Q: What does rev-vdW-DF2 give for MnPO₃ in C2/m, no. 12?
A: The ρ is 3.734 g/cm^3, the average nearest-neighbor distance ⟨d_NN⟩ is 1.692 Å, the unit-cell parameter a is 5.161 Å, the b-axis lattice constant is 8.939 Å, the cell length c is 5.425 Å and the angle between the a and c axes of the conventional cell is 107.9 °.